Calculated properties

formula, functional, remark, result
Si_S in free-standing monolayer 2H-MoS2, hybrid DFT (HSE06), not checked against measurements, formation energy when neutral (from diamond-structure Si and α-S) 3.69 eV
Bi on W's site in free-standing monolayer 2H-WS2, rev-vdW-DF2, "a lower bound, as the guest's own compounds aren't counted; not checked against measurements", "formation energy when neutral (W-rich, with Bi from solid Bi) 6.22 eV; formation energy when neutral (S-rich, with Bi from solid Bi) 3.73 eV"